DFT results

Within PBE0@PBE, cubic BiN2SbSr6 (Fm-3m) is found to have a theoretical band gap of 1.77 eV.
Within PET-OMat-S (machine-learned potential), Pt replacing Ni (Pt_{Ni}) in tetragonal CuGa2Ir4Ni (P4/mmm) (1 of 4 replaced) is found to have a substitution energy of 0.69 eV.
monoclinic Au6HgInMg4 (P2/m) was studied in rev-vdW-DF2 (remark: doubtful: it includes the strain energy of another functional's geometry), where its energy of formation equals -0.44 eV/atom.
orthorhombic AsAuCs2 (Cmcm) was studied in r2SCAN+D3(BJ), where its theoretical band gap equals 1.11 eV.